Simulation summary

According to PBEsol, the (112̄0) surface of BaAuGa₂ [#166] (6.6 Å thin film) has a DOS within ~0.2 eV of EF of 0.544 states/eV per atom. At the MS2 level, a neutral Rh vacancy defect in YbRh₂Si₂ [#139] (25-atom host supercell, chemical potentials taken from the elemental phases) (remark: doubtful: it includes the strain energy of another functional's geometry) shows a ΔEf of 3.41 eV. According to r²SCAN, Ga incorporated on the Si sublattice (5-fold site) in TbIrSi₃ [#107] (substitution level 1/15) has a substitution energy of 0.23 eV. According to r2SCAN+rVV10, the (010) surface of TiV₄Cr [#12] (4.1 Å thin film) has a work function of 4.52 eV. According to r²SCAN, a neutral I-on-Te antisite in BaTeI [#12] (30-atom host supercell, chemical potentials taken from the elemental phases) has a ΔEf of -0.25 eV. At the HSE06 level, a neutral Li-on-Ru antisite in LiCa₂RuO₆ [#14] (40-atom host supercell, chemical potentials taken from the elemental phases) (remark: doubtful: it includes the strain energy of another functional's geometry) shows a ΔEf of 7.16 eV. According to r²SCAN, BaBi2As [C2/m] has an average distance from As to its 2 nearest neighbors of 2.630 angstrom and an average distance from Bi to its 2 nearest neighbors of 2.926 angstrom. At the LDA level, the (100) surface of Ga₃N₂P [#44] (8.5 Å thin film) (remark: doubtful: it includes the strain energy of another functional's geometry) shows a γ_surf of 1.20 J m⁻².